Computed values

formula, space group, theory, remark, result
chalcopyrite zinc germanium arsenide, -, "r2SCAN with independent particles and r2SCAN's gap, where absorption reaches 1 per μm", -, photon energy at which the absorption coefficient reaches 1 μm⁻¹ 0.77 eV
erbium niobate, I4₁/a, r2SCAN meta-GGA, 4f moments left out, net magnetic moment μ 0.00 Bohr magnetons per atom
LiOsPt₂, P6̄m2, DFT (PBEsol), -, electron-phonon resistivity at 300 K 10.3 μΩ-cm
ZrGa₂, Cmmm, r2SCAN+rVV10, -, density 7.29 g/cm³; energy relative to competing phases 28 meV per atom; atomization energy per atom 4.65 eV atom⁻¹; D(E_F) 0.30 per eV per atom
LiNiSb, P4̄3m, r2SCAN meta-GGA, -, computed electronic band gap 0.00 eV
SrSnS₂, P4/mmm, r2SCAN meta-GGA, -, density 4.30 g/cm³; atomization energy per atom 4.17 eV atom⁻¹
AlB2-type scandium diboride, -, isotropic Eliashberg theory in PBEsol, -, isotropic Migdal–Eliashberg critical temperature 0.0 K
Ga₁₁P₉Se₂S, I2₁2₁2₁, HSE06 hybrid DFT, -, E_f -0.56 eV atom⁻¹
Ra₂AgBi, Fm3̄m, r2SCAN meta-GGA, -, E_f -0.68 eV atom⁻¹
RbTlS, P3m1, vdW-DF-cx, -, E_f -0.73 eV atom⁻¹
Lu2IrPt, P4/mmm, r2SCAN meta-GGA, -, mean atomic volume 19.1 Å3/atom
Y3MgO, Pm-3m, "PET-OMat, quasi-harmonic to first order, on a structure that the potential relaxed and DFT didn't", -, thermal expansion coefficient along the c axis at room temperature from a machine-learned potential 12.1 ppm/°C